{"compound": "α-cristobalite SiO2(101) with a single-silanol surface concentration of 4.9 × 10¹⁴ cm⁻²", "system": "reaction Mg-O-H* + GaMe3 → Mg-O-GaMe2* + CH4 (next cycle's ligand exchange; following O-H* + MgCp2 → O-Mg(C5H5)* + CpH and then O-Mg(C5H5)* + H2O → O-Mg(OH)* + CpH; the grafted Mg is bonded to two O and one OH of the surface), 1.63 nm² supercell", "method": "r²SCAN+rVV10", "remark": "the starting surface has a lower form", "product bond length r(Ga–O) for the newly formed bond [Å]": 1.80}
{"compound": "amorphous InGaZnO4 with 6.9 OH per nm²", "system": "reaction OH* + AcOH → OAc* + H2O (surface group's replacement), 1.16 nm² cell", "method": "r²SCAN+rVV10", "remark": "one patch of a glass that a learned potential made", "product bond length r(Ga–O) for the newly formed bond [Å]": 1.94}